DFT results

- gas-phase dissociative ionization e⁻ + Mg(thd) → Mg + thd⁺ (rearranged) + 2 e⁻, thd: 2,2,6,6-tetramethyl-3,5-heptanedionato: B2GP-PLYP-D3(BJ)//ωB97X-D3(BJ) (remark: not checked against measurements) reaction threshold energy from thermochemistry at 0 K 9.51 eV